Simulation summary

r²SCAN ΔSCF on HSE06 geometries run on amorphous SiO2 on amorphous InGaZnO4, Zn atom (bonded to 4 O at 1.88 to 2.05 Å; 2.5 Å from the defect's centre; 0.6 Å into the amorphous InGaZnO4 from the interface) at interstitial H (charge +1; 0.6 Å into the amorphous SiO2 from the interface) in a stack (remark: atoms' shifts narrowly missed their lab check; one small model of the interface) finished: Zn 2p chemical shift relative to the same atom in the absence of the defect = 1.10 eV
HSE06 ΔSCF on r²SCAN geometries run on amorphous In-Ga-Zn oxide (In:Ga:Zn = 1:3:6), Zn atom (neighbours O at 1.86, 1.95, 1.96 and 2.25 Å; nearest metal Ga at 2.75 Å), defect-free, quenched sample 8 (remark: not checked against measurements; a learned potential made the glass) finished: zinc 2p core-level binding energy minus its mean value in the film without defects = -0.22 eV
r²SCAN ΔSCF run on a-Ga-Zn-O (cation ratio Ga:Zn = 1:5), Zn atom (neighbours O at 1.90, 1.94, 1.98 and 2.11 Å; nearest metal Zn at 2.92 Å; 2.33 Å from the defect) at interstitial H (charge +1; as a hydroxyl; nearest metals Zn at 2.3 Å, Zn at 2.4 Å, Zn at 2.4 Å, Ga at 2.6 Å and Zn at 3.1 Å) (remark: not checked against measurements; a learned potential made the glass; includes a lasting rearrangement of the glass; without the cell's charged background, about 0.2 eV higher per unit of positive charge) finished: zinc 2p core-level binding energy minus its mean value in the film without defects = -0.05 eV
r²SCAN ΔSCF run on a-In-Zn-O (cation ratio In:Zn = 1:2), Zn atom (neighbours O at 1.88, 1.96 and 2.02 Å; H at 1.68 Å; nearest metal Zn at 2.72 Å; 1.68 Å from the defect) at an O vacancy holding two H (charge +2; as one H on metal and a hydroxyl; the missing O was bonded to 1 In and 3 Zn; nearest metals Zn at 1.7 Å, In at 1.9 Å, Zn at 2.2 Å, Zn at 2.7 Å and In at 3.3 Å) (remark: not checked against measurements; a learned potential made the glass; without the cell's charged background, about 0.2 eV higher per unit of positive charge) finished: zinc 2p core-level binding energy minus its mean value in the film without defects = 0.68 eV
HSE06 ΔSCF on r²SCAN geometries run on a-In-Zn-O (cation ratio In:Zn = 2:1), Zn atom (neighbours O at 1.92, 1.94, 2.00 and 2.07 Å; nearest metal Zn at 2.95 Å), quenched, defect-free, sample ID 3 (remark: not checked against measurements; a learned potential made the glass) finished: zinc 2p core-level binding energy minus its mean value in the film without defects = 0.13 eV
r²SCAN ΔSCF run on amorphous In-Ga-Zn-O (In:Ga:Zn = 1:2:1), Zn atom (neighbours O at 1.94, 1.95, 2.02 and 2.05 Å; nearest metal Ga at 2.97 Å; 2.21 Å from the defect) at interstitial H (charge +1; as a hydroxyl; nearest metals Zn at 2.2 Å, Zn at 2.6 Å, Ga at 2.7 Å, Ga at 2.8 Å and In at 2.9 Å) (remark: not checked against measurements; a learned potential made the glass; without the cell's charged background, about 0.2 eV higher per unit of positive charge) finished: zinc 2p core-level binding energy minus its mean value in the film without defects = -0.02 eV
r²SCAN ΔSCF run on amorphous In-Ga-Zn oxide (In:Ga:Zn = 1:4:1), Zn atom (with a share of the trapped electrons; neighbours O at 1.89, 1.95 and 2.09 Å; nearest metal In at 2.61 Å; 3.49 Å from the defect) at interstitial H (charge -1; as a hydroxyl; nearest metals Ga at 2.3 Å, Ga at 2.5 Å, Ga at 2.5 Å, Ga at 2.9 Å and In at 3.3 Å) (remark: not checked against measurements; a learned potential made the glass; metals trap two of the electrons, and in HSE06 such forms are almost never as stable as charge +1; includes a lasting rearrangement of the glass; without the cell's charged background, about 0.2 eV higher per unit of positive charge) finished: zinc 2p core-level binding energy minus its mean value in the film without defects = -0.36 eV
r²SCAN ΔSCF on HSE06 geometries run on a-Al2O3 on a-In3GaZn2O8, Zn atom (bonded to 4 O at 1.91 to 2.00 Å; 2.4 Å from the defect's centre; 6.6 Å into the amorphous In3GaZn2O8 from the interface) at interstitial H (charge +1; 6.8 Å into the amorphous In3GaZn2O8 from the interface) in a stack (remark: atoms' shifts narrowly missed their lab check; one small model of the interface) finished: Zn 2p binding energy shift relative to the average inside the defect-free amorphous In3GaZn2O8 = 0.53 eV
r²SCAN ΔSCF run on amorphous In-Ga-Zn-O (In:Ga:Zn = 2:1:3), Zn atom (with a share of the trapped electrons; neighbours O at 2.02, 2.08 and 2.10 Å; nearest metal Zn at 2.43 Å; 1.63 Å from the defect) at an O vacancy (charge 0; the missing O was bonded to 1 In, 1 Ga and 2 Zn; nearest metals Zn at 1.6 Å, Zn at 1.6 Å, In at 2.0 Å, Ga at 2.3 Å and Zn at 3.3 Å) (remark: not checked against measurements; a learned potential made the glass) finished: zinc 2p core-level binding energy minus its mean value in the film without defects = 0.01 eV
HSE06 ΔSCF on r²SCAN geometries run on amorphous InGaZnO4 of low density (4.75 g/cm³), metal with a share of the trapped electrons at interstitial H (charge -1; with two electrons trapped on metals) (remark: not checked against measurements; a learned potential made the glass; without the cell's charged background, about 0.2 eV higher per unit of positive charge; some sites may ionize in a larger cell; some sites aren't minima in HSE06; some sites include a lasting rearrangement of the glass; most sites are probably less stable than at charge +1) finished: avg. ΔBE(Zn 2p) (8 Zn sites, vs. mean Zn BE of the defect-free film) = -0.23 eV, ΔE_B(Zn 2p) relative to the Zn average in the defect-free film (minimum of 8 Zn sites) = -0.57 eV, Zn 2p binding energy minus its mean over Zn atoms in the defect-free film, highest of 8 sites where the atom in question is Zn = 0.19 eV
r²SCAN ΔSCF on HSE06 geometries run on a-Al2O3 on a-InGaZnO4, Zn atom (bonded to 4 O at 1.83 to 2.08 Å; 4.0 Å from the defect's centre; 2.4 Å into the amorphous InGaZnO4 from the interface) at C on O's site with added H (charge +7; 4.6 Å into the amorphous InGaZnO4 from the interface) in a stack (remark: atoms' shifts narrowly missed their lab check; one small model of the interface; includes a wider rearrangement of the stack; an unsure alignment; atoms move off their sites) finished: Zn 2p binding energy shift relative to the average inside the defect-free amorphous InGaZnO4 = 1.38 eV
r²SCAN ΔSCF run on amorphous In-Ga-Zn-O (In:Ga:Zn = 1:1:4), Zn atom (neighbours O at 1.97, 1.99, 2.27 and 2.29 Å; H at 1.64 Å; nearest metal Ga at 2.87 Å; 1.64 Å from the defect) at interstitial H (charge -1; as H on metal; nearest metals Zn at 1.6 Å, Zn at 1.7 Å, In at 2.9 Å, In at 2.9 Å and Zn at 3.0 Å) (remark: not checked against measurements; a learned potential made the glass; usually not the lowest form at this charge; without the cell's charged background, about 0.2 eV higher per unit of positive charge) finished: zinc 2p core-level binding energy minus its mean value in the film without defects = 0.20 eV
LAK ΔSCF on r²SCAN geometries run on amorphous In-Ga-Zn-O (In:Ga:Zn = 3:1:2), Zn atom (neighbours O at 1.97, 2.00, 2.04, 2.11 and 2.13 Å; nearest metal In at 3.10 Å; 2.47 Å from the defect) at interstitial H (charge +1; as a hydroxyl; nearest metals Zn at 2.3 Å, Zn at 2.5 Å, Zn at 2.8 Å, Ga at 3.1 Å and Zn at 3.1 Å) (remark: not checked against measurements; a learned potential made the glass; without the cell's charged background, about 0.2 eV higher per unit of positive charge) finished: zinc 2p core-level binding energy minus its mean value in the film without defects = -0.22 eV
r²SCAN ΔSCF run on a-Ga-Zn-O (cation ratio Ga:Zn = 1:1), Zn atom (with a share of the trapped electrons; neighbours O at 2.03, 2.09 and 2.36 Å; nearest metal Zn at 2.40 Å; 2.82 Å from the defect) at an O vacancy holding one H (charge -1; as H on metal; the missing O was bonded to 2 Ga and 2 Zn; nearest metals Ga at 1.7 Å, Zn at 2.1 Å, Ga at 2.3 Å, Zn at 2.4 Å and Zn at 2.8 Å) (remark: not checked against measurements; a learned potential made the glass; it may ionize in a larger cell; metals trap two of the electrons; without the cell's charged background, about 0.2 eV higher per unit of positive charge) finished: zinc 2p core-level binding energy minus its mean value in the film without defects = -0.18 eV
r²SCAN ΔSCF run on a-In-Zn-O (cation ratio In:Zn = 1:5), Zn atom (neighbours O at 1.87, 1.92, 1.99 and 2.43 Å; nearest metal Zn at 2.60 Å; 2.4 Å from the defect) at interstitial H (charge +1; as a hydroxyl; nearest metals Zn at 2.4 Å, Zn at 2.4 Å, Zn at 2.5 Å, In at 2.7 Å and Zn at 2.7 Å) (remark: not checked against measurements; a learned potential made the glass; without the cell's charged background, about 0.2 eV higher per unit of positive charge) finished: zinc 2p core-level binding energy minus its mean value in the film without defects = 0.35 eV
r²SCAN ΔSCF run on amorphous In-Ga-Zn-O (In:Ga:Zn = 5:1:3), nearest metal to an H on metal at an O vacancy holding one H (charge -1; with two electrons trapped on metals) (remark: not checked against measurements; a learned potential made the glass; without the cell's charged background, about 0.2 eV higher per unit of positive charge; most sites may ionize in a larger cell; most sites are probably less stable than at charge +1) finished: Zn 2p XPS binding energy shift from the zinc average of the defect-free film, mean of the 7 sites coordinated to 3 O and 1 H = -0.02 eV, Zn 2p XPS binding energy shift from the zinc average of the defect-free film, mean of the 3 sites coordinated to 4 O and 1 H = -0.37 eV